DFT results

Q: What does rev-vdW-DF2//r²SCAN+rVV10 give for the reaction H(g) → H(surface) on H-covered Rh(111) at a coverage of 4.0 H atoms/nm², starting from the clean surface (in-plane supercell area: 0.75 nm2) (remark: r2SCAN+rVV10 missed its lab check; r2SCAN+rVV10's magnetism here may be an artefact)?
A: The average ΔE of reaction over the coverage range from zero to the present coverage is -2.95 eV.

Task: estimate the harmonic transition-state theory on optB88-vdW//rev-vdW-DF2 result for cyclo[CCHCHCH(O)CHCH](ads) + O(ads) → cyclo[CCCHCH(O)CHCH](ads) + OH(ads) on Mo(110) (remark: the same calculation in rev-vdW-DF2 missed its lab check on barriers).
Answer: log10(k_f/s⁻¹) at 200 °C, per site at unit coverages -1.6, log10(k_f/s⁻¹) at 300 °C, per site at unit coverages 1.0, log10(k_f/s⁻¹) at 400 °C, per site at unit coverages 2.8 and common logarithm of the rate constant of the back reaction in s⁻¹ per site, at 300 °C and unit coverages 6.0

Task: estimate the r²SCAN+rVV10 result for a rearranged form of bare β-Si3N4(0001), after replacing 2 N by 3 O at 2.7 places per nm² (1.50 nm² cell) (remark: a rebuilt layer, which a real surface needn't reach; from a provisional projection).
Answer: mean O-Si ICOHP for added oxygen bonded to 2 Si -8.64 eV and mean ICOBI per O–Si bond, added O with 2 Si neighbors 0.75

Task: estimate the r²SCAN ΔSCF on r²SCAN+rVV10 geometries result for a Si atom (bonded to C and 3 Cl, and to O of the surface) of intact adsorbed SiMeCl3 on amorphous Al2O3 with 7.2 OH per nm² (coverage 0.90 per nm²) (remark: not checked against measurements; one small patch, and a learned potential made the glass; the surface is metastable, as it has a lower form; at best metastable, as a reacted form is lower; a bond of the surface opens).
Answer: core-level Si 2p3/2 binding-energy shift (relative to Si bonded to C and 3 Cl in gaseous SiMeCl3) -1.34 eV, initial-state part of the Si 2p3/2 shift (relative to Si bonded to C and 3 Cl in gaseous SiMeCl3) -0.42 eV and final-state (screening) part of the Si 2p3/2 shift (relative to Si bonded to C and 3 Cl in gaseous SiMeCl3) -0.92 eV

Task: estimate the LC-ωPBE-D3(BJ)/SMD//B3LYP-D4 result for the aqueous Si-Si bond oxidation reaction SiH2(SiH3)-SiH3 + H2O2 (cluster model of silicon) (reactants plus 3 explicit H2O, etchant conc. 1 M, multistep oxidative route) (remark: this method missed its lab check).
Answer: overall free-energy barrier ΔG‡ (25 °C, largest climb from the reactants or any earlier minimum) 153.9 kJ mol⁻¹ and decadic logarithm of the Eyring–Polanyi rate per bond in s⁻¹ at 25 °C with etchant at 1 mol dm⁻³ -14.2

Task: estimate the transition-state theory on optB88-vdW//r²SCAN+rVV10 result for MoCl5 adsorbed on a full inhibitor layer of acetic acid (bound by AcOH → C2H3O2* + ½ H2; 6.7 per nm²) on clean Cu(111) surface (1.48 nm² periodic slab model) (remark: not checked against measurements; the adsorbed precursor is ionized, so this holds only at about one per cell; with estimated vibrations).
Answer: molecular desorption activation energy from the local Arrhenius slope at 400 °C 1.03 eV, log10 of the molecular desorption rate constant in s⁻¹ at 250 °C 6.9, log10 of the molecular desorption rate constant in s⁻¹ at 400 °C 9.1 and log10 of the molecular desorption rate constant in s⁻¹ at 550 °C 10.5

Task: estimate the B2GP-PLYP-D3(BJ)//ωB97X-D3(BJ) result for cleavage of the SbH2–SH bond in gas-phase SbH2(SH) (remark: not checked against measurements).
Answer: bond cleavage energy at 0 K 2.47 eV

Task: estimate the rev-vdW-DF2 with spin-orbit coupling result for 8 ML WSe2 in the AbA BcB CaC AbA BcB CaC AbA BcB stacking arrangement (stacking sequence read from the bottom up, capital letters denote anions) (remark: not checked against measurements).
Answer: CBM weight on layer 3 from the bottom 24 %, CBM weight on layer 4 from the bottom 9 %, CBM weight on layer 5 from the bottom 2 %, CBM weight on layer 6 from the bottom 0.00 %, CBM weight on layer 7 from the bottom 0.00 % and CBM weight on layer 8 from the bottom 0.00 %